formula & symmetry & case & method & remark & result \\
\hline
the aqueous cleavage of the Si-P bond of SiH2(OH)-PH2 (a cluster model of phosphorus-doped silicon) by HF with H3O⁺ & - & 3 further explicit waters, etchant at 1 mol/L, its parts already together, an alternative to the lowest path found, direct path with no adduct & ωB97M-V/SMD//B3LYP-D4 & this method missed its lab check; rough, as a constrained structure stands in for a saddle & Gibbs free energy barrier at 25 °C (largest rise from the reactants or any preceding minimum) 78.5 kJ/mol \\
bare wurtzite ZnO(10-10) & - & C atom (in C9H17N2Zr; bonded to H, 2 C and Zr; one of 5 alike) of the adsorbed product of the step ZrCp(NMe2)3 → Zr(C5H5)(NMe2)2* + NMe2*, coverage 0.75 per nm² & HSE06 ΔSCF on r2SCAN+rVV10 geometries & not checked against measurements; the product may have lower forms & C 1s binding energy shift with respect to C bonded to H, 2 C and Zr in the free CpZr(NMe2)3 molecule 0.65 eV \\
adsorbate-free Ir(111) & - & surface Ir atom (bonded to 9 Ir, and to O of the adsorbate; 0.1 Å above the adsorbate-free surface's top heavy atom) beside intact adsorbed tBuOH, coverage 0.98 per nm² & PBEsol ΔSCF on r2SCAN+rVV10 geometries & its lab check passed, but had no case like this & binding energy of the Ir 4f7/2 photoemission line (zero at the Fermi level, calibrated using one measured line) 60.62 eV; Ir 4f7/2 core-level shift with respect to the substrate line -0.19 eV \\
Br-Si(100)(2×1) with one Si-Br bond on each dimer atom & - & one impact of a neutral 50 eV Ar atom, incident at 75° from the normal, on a line that passes 1.18 Å from Br 2.1 Å above the top and 0.66 Å from Br 2.1 Å above the top, slab at 0 K, depths below the host's highest atom, negative above it & r2SCAN molecular dynamics & one trajectory, not a mean & distance from the projectile to the nearest atom at 0.8 fs 3.92 Å; distance from the projectile to the nearest atom at 5 fs 3.77 Å; distance from the projectile to the nearest atom at 9.2 fs 3.72 Å; distance from the projectile to the nearest atom at 13.4 fs 3.79 Å; distance from the projectile to the nearest atom at 17.6 fs 3.80 Å; distance from the projectile to the nearest atom at 21.7 fs 3.45 Å \\
wurtzite AlN & - & Hf_Al–Mg_Al pair, charge -1, spin 1/2, about Cs symmetry, nucleus: Hf with 5 N at 2.04 to 2.92 Å, part of the defect and with the most spin & DFT-HSE06 & - & Voronoi atomic spin population ρ 0.315 electrons; spin-up minus spin-down s occupation in the atom's PAW sphere 0.003 electrons; integrated p spin density inside the atomic PAW sphere 0.014 electrons; integrated d spin density inside the atomic PAW sphere 0.183 electrons \\
TiN(001)/a-Al2O3/TiN(001) (+5.2 O/nm²) & - & Al atom (bonded to 4 O at 1.73 to 1.98 Å; 2.1 Å from the defect's centre; 3.6 Å into the amorphous Al2O3 from the electrode's outer plane) at an O vacancy (2.1 Å into the amorphous Al2O3 from the electrode's outer plane) in a stack & LAK ΔSCF on r2SCAN geometries & atoms' shifts narrowly missed their lab check; one small model of the interface; the stack has a lower, rebuilt form; the oxide's binding energies are probably too high & Al 2p CEBE (zero at EF, scale calibrated to one measured line) 75.30 eV \\
β-Si3N4(10-10) surface with 4.5 NH2 groups and 4.5 NH groups per nm² & - & etch step (*N)2Si(OH)2 + H2O(g) + H2O(g) → (*N)Si(OH)3 + *NH + H2O(g) (H2O breaking the Si-N back bond, with a second H2O as the proton's relay; once the site has reacted with 1 H2O), 1.32 nm² cell & HSE06-D3(BJ)//r2SCAN+rVV10 & r2SCAN+rVV10 missed its lab check on barriers & activation energy from the adsorbed state 2.75 eV; barrier height relative to the separated reactants 1.38 eV; transition-state energy relative to the adsorbed products 2.07 eV \\
InAlP2 & P-4m2 & interstitial Ni & r2SCAN with HSE06 band edges & a lower state may be missing; such peaks were too low in GaN & luminescence peak if a centre of charge +1 captures an electron radiatively 1.40 eV \\
bare Au(111) substrate & - & ordered monolayer of the sulfonic acid C10H5F17O3S (R-SO3H → RSO3* + ½ H2, R = 1H,1H,2H,2H-perfluorodecyl), 3.43 molecules per nm², 1 per cell & rev-vdW-DF2 & this kind of calculation missed its lab check; without the herringbone reconstruction & adlayer thickness from the outermost atom of the uncoated surface to that of the adsorbates, disregarding hydrogen 14.8 Å \\
uncovered, distorted (100) face of TaN in its cubic phase & - & surface Ta atom (bonded to 5 N, and to Cl of the adsorbate; 0.6 Å below the adsorbate-free surface's top heavy atom; one of 5 alike) beside intact adsorbed Si2Cl6, coverage 0.65 per nm² & r2SCAN on r2SCAN+rVV10 geometries & the thin slab distorts; the surface is metastable, as it has a lower form; partly dissociated, with a bond stretched by over 18% & Ta Bader charge (ground state) 1.91 e; Bader charge on core-ionised Ta, counting the hole's positive charge 1.41 e; range of initial-state Ta 4f7/2 core-level shifts among like atoms (max − min) 0.08 eV \\
a-In–Ga–Zn–O with cation ratio In:Ga:Zn = 4:1:1 & - & In atom (bonded to 6 O; 3.82 Å from the defect) at interstitial H (charge +1; as a hydroxyl; nearest metals Ga at 2.7 Å, Ga at 2.7 Å, In at 2.8 Å, In at 2.8 Å and In at 3.0 Å) & HSE06 on r2SCAN geometries & such values missed their lab check, which had only other elements; a learned potential made the glass & ¹¹⁵In quadrupolar coupling constant C_Q -147 MHz \\
reaction Ru(CH2CHCHCH2)(PhEt)* → Ru(cyclo[C(CHCH3)CHCHCHCHCH])(CH2CHCHCH2)* + H* on Ru(0001) precovered with 10.1 H per nm² & - & 1.59 nm² cell, PhEt: ethylbenzene & harmonic transition-state theory on RPBE//rev-vdW-DF2 & an adsorbate's ring lies on the surface, and has nearly left its metal; the search may have missed a lower arrangement of the layer; may be too fast, as any rise to the separated fragments isn't counted & log10 of the forward rate constant in s⁻¹ at 200 °C 6.1; log10 of the forward rate constant in s⁻¹ at 300 °C 7.2; log10 of the forward rate constant in s⁻¹ at 400 °C 8.0 \\